At the r2SCAN level, HfReOs (space group #74) shows a density of 18.26 g/cm³, an energy above competing phases of 140 meV/atom, a cohesive energy of 7.74 eV/atom and a states at Fermi level of 0.81 per eV per atom.

According to r2SCAN+rVV10, Li<sub>3</sub>AuSe<sub>2</sub> (space group #167) has a lowest optical vibration at Γ of 47 cm⁻¹ and a highest vibration at Γ, with the longitudinal shift of 364 cm⁻¹.